## Co₉NbTaTi [Amm2]
PET-OMat-S (machine-learned potential) results
bulk elastic modulus: 212 GPa

## CaCu2Ge2 [I4/mmm]
AM05 results
D(E) averaged from about 0.2 eV below to about 0.2 eV above EF: 0.304 states/eV per atom

## NiSc₃BC₃ [Cm]
LDA results
D(E) averaged from about 0.2 eV below to about 0.2 eV above EF: 0.397 states/eV per atom

## Ge2BiAsTe5 [P3m1], P3m1 order with 10% unlike pairs
LDA results
remark: doubtful: it includes the strain energy of another functional's geometry
total energy with respect to the P3m1 configuration with 20% unlike-atom pairs: 13.73 meV atom⁻¹

## GeSi₃O₈ [C2/m], -0.5% isotropic strain within the (100) plane
rigid-ion Morse (force field) results
strain energy: 0.800 meV atom⁻¹
average of the two in-plane principal stresses (tension taken as positive): -3.000 GPa

## RuB2 [Pmmn], +2% uniaxial strain along [001]
r²SCAN results
lowest q = 0 optical phonon frequency ν_opt (minus sign if imaginary): 140.2 1/cm

## Cd₃ZnS₄ [P1]
AM05 results
average volume per atom: 23.7 Å³ per atom

## Ga2Al2PAs3 [Cm], -2% uniaxial strain along [100]
MACE-MPA-0 (machine-learned potential) results
average volume per atom: 22.6 Å³ per atom

## HgSrBaAs₂ [P3m1], under uniaxial strain of +1.5% in the [1-100] direction
PBEsol results
average volume per atom: 29.9 Å³ per atom

## CdI2-type HfS₂, under +3.38% shear between [1-100] and [0001]
PBE+D3(BJ) results
hole effective mass (harmonic mean over directions): 0.644 mₑ
strain energy: 0.888 meV atom⁻¹
τ: 0.367 GPa

## ZnSnS₂ [P4mm]
rev-vdW-DF2 results
remark: without LO-TO splitting
highest optical phonon frequency at Γ: 276 1/cm

## scheelite-type ZrGeO₄
HSE06@PBE results
theoretical energy band gap: 5.98 eV